Computed values

compound & space group & system & functional & remark & result \\
\hline
gallium nitride & - & pair made of Fe on the Ga site and the Be interstitial, charge +1, Cs symmetry, local vibrational mode: the 5th highest of 7, in a phonon gap & r²SCAN & - & share of the mode's kinetic energy (on the defect's Be) 0.47; share of the mode's kinetic energy (on an N 1.79 Å from the defect's Be) 0.23; share of the mode's kinetic energy (on an N 1.64 Å from the defect's Be, the higher in share of 2 such) 0.06; share of the mode's kinetic energy (on an N 1.64 Å from the defect's Be, the lower in share of 2 such) 0.05; share of the mode's kinetic energy (on a Ga 2.28 Å from the defect's Be) 0.03; share of the mode's kinetic energy (on a Ga 2.27 Å from the defect's Be) 0.02 \\
baddeleyite (zirconia) & - & pair made of Nb on the Zr site and Si on the Zr site, charge +1, C1 symmetry, local vibrational mode: the 2nd highest of 2, mainly a stretch of O-Si & r²SCAN & - & share of the mode's kinetic energy (on an O 1.65 Å from the defect's Si) 0.62; share of the mode's kinetic energy (on the defect's Si) 0.26; share of the mode's kinetic energy (on an O 1.71 Å from the defect's Si) 0.04 \\
2H-molybdenum disulfide & P6$_{3}$/mmc & pair made of N on the S site and O on the S site, 2H polytype, at the measured lattice, charge -1, C3v symmetry, local vibrational mode: the 2nd highest of 3, 2-fold degenerate & r²SCAN & - & share of the mode's kinetic energy (on the defect's N) 0.87; share of the mode's kinetic energy (on the defect's O) 0.03; share of the mode's kinetic energy (on a Mo 2.02 Å from the defect's N, the highest in share of 3 such) 0.03; share of the mode's kinetic energy (on a Mo 2.02 Å from the defect's N, the 2nd highest in share of 3 such) 0.03; share of the mode's kinetic energy (on a Mo 2.02 Å from the defect's N, the 3rd highest in share of 3 such) 0.03 \\
indium phosphide & - & pair made of a P-on-In antisite and an In-site vacancy, charge -1, Cs symmetry, local vibrational mode: the highest of 10 found about its light atoms, mainly a stretch of P-P & r²SCAN & further local modes may be missing & share of the mode's kinetic energy (on the defect's P) 0.60; share of the mode's kinetic energy (on a P 2.19 Å from the defect's P) 0.30; share of the mode's kinetic energy (on a P 2.28 Å from the defect's P) 0.03; angle of the motion from a ⟨111⟩ direction (for the defect's P) 11 degrees \\
germanium & - & pair made of B on a lattice site and Sb on a lattice site, at the measured lattice, charge 0, C3v symmetry, local vibrational mode: the 2nd highest of 2, mainly a stretch of Sb-B & r²SCAN & - & share of the mode's kinetic energy (on the defect's B) 0.94; share of the mode's kinetic energy (on a Sb 2.33 Å from the defect's B) 0.02; angle of the motion from a ⟨111⟩ direction (for the defect's B) 0 degrees \\
zinc telluride & - & pair made of Cl on the Te site and P on the Te site, charge 0, Cs symmetry, local vibrational mode: the 3rd highest of 9, mainly a stretch of Zn-P & r²SCAN & - & share of the mode's kinetic energy (on the defect's P) 0.77; share of the mode's kinetic energy (on a Zn 2.34 Å from the defect's P) 0.16; share of the mode's kinetic energy (on a Zn 2.28 Å from the defect's P) 0.05; angle of the motion from a ⟨111⟩ direction (for the defect's P) 12 degrees \\
gallium phosphide & - & pair made of N on the P site and Si on the Ga site, charge -1, Cs symmetry, local vibrational mode: the 4th highest of 8, in a phonon gap & r²SCAN & - & share of the mode's kinetic energy (on a P 2.43 Å from the defect's Si, the higher in share of 2 such) 0.23; share of the mode's kinetic energy (on a P 2.43 Å from the defect's Si, the lower in share of 2 such) 0.19; share of the mode's kinetic energy (on the defect's Si) 0.18; share of the mode's kinetic energy (on a nearby P, the higher in share of 2 such) 0.05; share of the mode's kinetic energy (on a nearby P, the lower in share of 2 such) 0.03 \\
3C-silicon carbide & F$\bar{4}$3m & interstitial Si, 3C polytype, charge 0, C2v symmetry, local vibrational mode: the highest of 4, mainly a stretch of C-Si & r²SCAN & may lie within the host's longitudinal optical band & share of the mode's kinetic energy (on a C 1.77 Å from the defect's Si) 0.34; share of the mode's kinetic energy (on a nearby C) 0.33; share of the mode's kinetic energy (on the defect's Si) 0.11; share of the mode's kinetic energy (on a Si 2.11 Å from the defect's Si) 0.11 \\
bixbyite indium oxide & Ia$\bar{3}$ & pair made of Ge on the In site and Si on the In site, charge +2, C1 symmetry, local vibrational mode: the 4th highest of 5 found about its light atoms, mainly a stretch of O-Si & r²SCAN & - & share of the mode's kinetic energy (on an O 1.67 Å from the defect's Si) 0.02 \\
HfZrO4 & Pc & N on O's site next to W on Hf's site, polar orthorhombic phase, Hf and Zr in alternate (001) planes, charge +3, at a 3-fold site of O, C1 symmetry, local vibrational mode: the highest of 2, mainly a stretch of W-N & r²SCAN & the structure may be metastable in r2SCAN & share of the mode's kinetic energy (on the defect's N) 0.81; share of the mode's kinetic energy (on an O 1.46 Å from the defect's N) 0.07; share of the mode's kinetic energy (on a W 1.86 Å from the defect's N) 0.03 \\
zirconium silicate & I4$_{1}$/amd & pair made of Y on the Zr site and the H interstitial, charge 0, C1 symmetry, local vibrational mode: the 2nd highest of 4, a bend or wag of H across its bond to O & r²SCAN & the structure may be metastable in r2SCAN & share of the mode's kinetic energy (on the defect's H) 0.90; share of the mode's kinetic energy (on an O 0.99 Å from the defect's H) 0.05; share of the mode's kinetic energy (on a nearby Si) 0.02; angle of the motion from the c axis (for the defect's H) 64 degrees \\
wurtzite ZnO & P63mc & Na on Zn's site next to S on O's site, charge +3, C1 but nearly Cs symmetry, local vibrational mode: the 6th highest of 6 found about its light atoms, mostly of atoms other than the defect's S, in a phonon gap & r²SCAN & further local modes may be missing & share of the mode's kinetic energy (on a Na 2.65 Å from the defect's S) 0.41; share of the mode's kinetic energy (on an O 1.63 Å from the defect's S, the higher in share of 2 such) 0.21; share of the mode's kinetic energy (on an O 1.63 Å from the defect's S, the lower in share of 2 such) 0.14; share of the mode's kinetic energy (on the defect's S) 0.08 \\
aluminum arsenide & - & pair made of Be on the Al site and O on the As site, charge 0, C3v symmetry, local vibrational mode: the 5th highest of 7, in a phonon gap & r²SCAN & - & share of the mode's kinetic energy (on the defect's Be) 0.73; angle of the motion from a ⟨111⟩ direction (for the defect's Be) 0 degrees \\
carbon & Fd$\bar{3}$m & pair made of Be on a lattice site and the H interstitial, charge 0, Cs symmetry, local vibrational mode: the highest of 3, an asymmetric C-H-Be stretch & r²SCAN & may depend on the cell's size and k-points & share of the mode's kinetic energy (on the defect's H) 0.94; share of the mode's kinetic energy (on a C 1.10 Å from the defect's H) 0.04; share of the mode's kinetic energy (on the defect's Be) 0.02; angle of the motion from a ⟨111⟩ direction (for the defect's H) 5 degrees \\
hexagonal lanthanum oxide & P$\bar{3}$m1 & pair made of Si on the La site and Zr on the La site, charge +2, C1 but nearly Cs symmetry, local vibrational mode: the highest of 4 found about its light atoms, mainly a stretch of O-Si & r²SCAN & - & share of the mode's kinetic energy (on the defect's Si) 0.47; share of the mode's kinetic energy (on an O 1.64 Å from the defect's Si) 0.44; share of the mode's kinetic energy (on an O 1.66 Å from the defect's Si) 0.05; angle of the motion from the c axis (for the defect's Si) 67 degrees \\
2H-tungsten diselenide & - & pair made of N on the Se site and P on the Se site, 2H polytype, at the measured lattice, charge 0, C1 symmetry, local vibrational mode: the 6th highest of 7, mainly a stretch of W-P & r²SCAN & - & share of the mode's kinetic energy (on the defect's P) 0.87; share of the mode's kinetic energy (on a W 1.98 Å from the defect's N) 0.09; angle of the motion from the c axis (for the defect's P) 54 degrees \\